First-principles data

[r2SCAN+rVV10] half-Heusler LuNiSb in F-43m: magnetic moment = 0.00 μB per atom
[DFT (r2SCAN)] CeEuRu6B4 (cerium europium ruthenium boride) in Pmmm, No. 47: magnetic moment = 0.50 μB per atom
[DFT (r2SCAN)] Pt-Al compound PtAl3 in Pnma, No. 62: volume = 16.3 Å³ per atom
[PBE-D3] SiH2Me(NHMe), 250 °C: saddle energy on oxide = 0.22 eV, reaction energy on oxide = -0.59 eV, log10 of the exposure that coats the hole, in Pa·s = 4.23